Calculated properties

MgO3Pd (C2/m) / HSE06 with independent particles / Abbe number νd calculated with HSE06 bands 11.8 / electronic dielectric constant ε∞ (HSE06, IPA) 5.47 / HSE06 absorption coefficient at 193 nm 135.08 per μm
I6K3Sm (P21/c) / HSE06 with independent particles / Abbe number νd calculated with HSE06 bands 19.9 / electronic dielectric constant ε∞ (HSE06, IPA) 3.45 / HSE06 absorption coefficient at 193 nm 41.50 per μm
GdCuO2 (R-3m) / HSE06 with independent particles / Abbe number νd calculated with HSE06 bands 18.0 / electronic dielectric constant ε∞ (HSE06, IPA) 4.00 / HSE06 absorption coefficient at 193 nm 36.74 per μm